a (111) superlattice of perovskite SrZrO3 and BaZrO3, 3 and 1 cation planes in turn, stress-free, space group P21, pseudocubic axes a ≤ b ≤ c; r2SCAN+rVV10 (remark: not checked against measurements); average a-axis polar displacement of zirconium atoms: 0.000 Å; polar displacement parallel to b averaged over zirconium sites: 0.005 Å; average c-axis polar displacement of zirconium atoms: 0.005 Å
perovskite-phase BaZrO3 with Si occupying 1 of the Zr sites in 8 formula units, stress-free, space group P1, pseudocubic axes a ≤ b ≤ c; DFT (PBEsol) (remark: not checked against measurements; functionals disagree on how polar it is; its symmetry isn't settled; includes local shifts around the defects); average a-axis polar displacement of zirconium atoms: 0.018 Å; polar displacement parallel to b averaged over zirconium sites: 0.019 Å; average c-axis polar displacement of zirconium atoms: 0.021 Å